Calculated properties

According to HSE06, Lu on the Hf site in orthorhombic HfO<sub>2</sub> (space group Pca2<sub>1</sub>, orthorhombic) (charge 0, spin 1/2, about C1 symmetry, nucleus: Hf with 7 O at 2.03 to 2.21 Å, 2.18 Å from the atom with the most spin) (remark: a lower, rearranged state exists; the defect's images may have set the spin's place; the electron may be partly the host's own; the isotropic part lacks core polarization) has an isotropic hyperfine coupling constant of ¹⁷⁷Hf of -23.4 MHz and a dipolar ¹⁷⁷Hf hyperfine coupling constant T (A∥ = a<sub>iso</sub> + 2T) of 0.75 MHz.